Ge(100)-(2×1), with one H on each dimer atom, reaction Ge-H* + Ta(NMe2)5 → Ge-Ta(NMe2)4* + HNMe2 (ligand exchange on a hydrogen-ended surface), 1.28 nm² cell / HSE06-D3(BJ)//r²SCAN+rVV10 (remark: not checked against measurements) / E<sub>ads</sub> of the unreacted molecule (negative = bound): -1.02 eV / reaction energy after desorption of the gaseous product, relative to the separated reactants: -0.98 eV
α-cristobalite SiO2(101) with 4.9 single silanols per nm², reaction O-H* + Nb(OEt)5 → O-Nb(OEt)4* + EtOH (first ligand exchange), 1.63 nm² cell / rev-vdW-DF2//r²SCAN+rVV10 (remark: not checked against measurements) / binding energy of the reactant to the surface (negative if bound): -1.45 eV / ΔE from infinitely separated reactants to infinitely separated products: -0.81 eV / reaction energy from separated reactants to separated products at the most favorable site found: -1.22 eV / relative energy of the adsorbed product state before desorption (separated reactants = 0): -1.77 eV / desorption energy E<sub>des</sub> of the gaseous product: 0.96 eV
otherwise H-terminated Si(110), reaction Ga(CH3)3(g) → Ga(CH3)2* + CH3* (dissociative adsorption) at two top atoms that face each other across a trough (bare Si and bare Si), cell cross-section 1.25 nm² parallel to the surface / HSE06-D3(BJ)//r²SCAN+rVV10 (remark: not checked against measurements) / E<sub>ads</sub> of the unreacted molecule (negative = bound): -0.55 eV / ΔE<sub>rxn</sub> from the separated reactants to the product: -3.01 eV
hydroxylated bixbyite In<sub>2</sub>O<sub>3</sub>(111) with 3.4 bridging OH/nm², reaction OH* + HCOOH → O2CH* + H2O (surface group's replacement), cell cross-section 1.78 nm² parallel to the surface / RPBE//r²SCAN+rVV10 (remark: not checked against measurements; a more strongly bound state lies off this path) / E<sub>ads</sub> of the unreacted molecule (negative = bound): -0.27 eV
β-Si<sub>3</sub>N<sub>4</sub>(0001) with NH<sub>2</sub> at 6.0 × 10¹⁴ cm⁻² and NH at 6.0 × 10¹⁴ cm⁻², reaction N-H* + Ge(NMe2)4 → N-Ge(NMe2)3* + HNMe2 (first ligand exchange), calculated in a cell of 1.50 square nanometers / HSE06-D3(BJ)//r²SCAN+rVV10 with a ωB97M-V cluster correction (remark: not checked against measurements) / binding energy of the reactant to the surface (negative if bound): -0.77 eV / ΔE from infinitely separated reactants to infinitely separated products: -0.38 eV / relative energy of the adsorbed product state before desorption (separated reactants = 0): -0.85 eV / desorption energy E<sub>des</sub> of the gaseous product: 0.47 eV
bare AlN(10-10), etch step *AlCl + Cl2(g) → *AlCl-Cl + Cl (on 1 Al), where Cl is shared with Al (Cl2 splitting its Cl-Cl bond; once the site has reacted with 1 Cl2), 0.93 nm² cell / rev-vdW-DF2//r²SCAN+rVV10 (remark: not checked against measurements) / adsorption energy ΔE<sub>ads</sub> of the unreacted species (more negative = more strongly bound): -1.10 eV
hydroxylated rutile SnO<sub>2</sub>(110) with 4.7 terminal OH and 4.7 bridging OH per nm², reaction O-SnMe3* + H2O → O-SnMe2(OH)* + CH4 (co-reactant's ligand exchange; following O-H* + SnMe4 → O-SnMe3* + CH4; the grafted Sn is bonded to one O of the surface), cell cross-section 1.29 nm² parallel to the surface / r²SCAN+rVV10 (remark: not checked against measurements; sensitive to the slab's thickness) / E<sub>ads</sub> of the unreacted molecule (negative = bound): -0.74 eV
GaAs(110) clean surface, reaction Si2H6(g) → SiH3* + SiH3* (dissociative adsorption; SiH3 goes to the Ga atom and SiH3 to the As atom) at two top atoms that face each other across a trough (bare Ga and bare As), cell cross-section 1.35 nm² parallel to the surface / HSE06-D3(BJ)//r²SCAN+rVV10 (remark: not checked against measurements) / E<sub>ads</sub> of the unreacted molecule (negative = bound): -0.83 eV / ΔE<sub>rxn</sub> from the separated reactants to the product: -0.64 eV
hydroxylated monoclinic HfO<sub>2</sub>(001) surface bearing 7.6 bridging OH per nm², reaction O-H* + AlEt3 → O-AlEt2* + C2H6 (first ligand exchange), calculated in a cell of 1.06 square nanometers / RPBE//r²SCAN+rVV10 (remark: not checked against measurements) / binding energy of the reactant to the surface (negative if bound): 0.19 eV / ΔE from infinitely separated reactants to infinitely separated products: -1.31 eV / reaction energy from separated reactants to separated products at the most favorable site found: -2.16 eV / relative energy of the adsorbed product state before desorption (separated reactants = 0): -1.06 eV / desorption energy E<sub>des</sub> of the gaseous product: -0.24 eV
a-Al<sub>2</sub>O<sub>3</sub> surface, no adsorbates, ligand transfer O* + BBr3 → O-BBr2* + Br*, which hands Br to a top Al atom (originally bonded to 3 O), simulation cell with a 1.11 nm² cross-section parallel to the surface / ωB97M-V//r²SCAN+rVV10 (remark: not checked against measurements; one patch of a glass that a learned potential made) / adsorption energy E<sub>ads</sub> prior to reaction, with negative values for exothermic adsorption: -2.34 eV / ΔE from the separated reactants to the product: -3.10 eV
pristine Cu<sub>2</sub>O(111), etch step CH2F2(g) → CH2F (on 1 Cu) + F (on 1 Cu), with the surface's Cu-Cu and Cu-Cu formed (CH2F2 breaking its C-F bond), computational cell spanning 1.24 nm² in the surface plane / rev-vdW-DF2//r²SCAN+rVV10 (remark: not checked against measurements; the surface is metastable, as it has a lower form) / adsorption energy ΔE<sub>ads</sub> of the unreacted species (more negative = more strongly bound): -0.30 eV / reaction energy ΔE<sub>r</sub> (product relative to isolated reactants): 0.14 eV
GaN(0001) with 0.75 ML OH and 0.25 ML H<sub>2</sub>O on the uppermost Ga atoms (ML per top Ga), reaction O-H* + WF6 → O-WF5* + HF (first ligand exchange), cell cross-section 1.05 nm² parallel to the surface / ωB97M-V//r²SCAN+rVV10 (remark: not checked against measurements; other bonds change too; the polar slab has an unscreened field) / E<sub>ads</sub> of the unreacted molecule (negative = bound): -1.56 eV / reaction energy after desorption of the gaseous product, relative to the separated reactants: -0.77 eV / energy change from separated reactants to products still adsorbed on the surface: -1.11 eV / E<sub>des</sub> of the gaseous product: 0.34 eV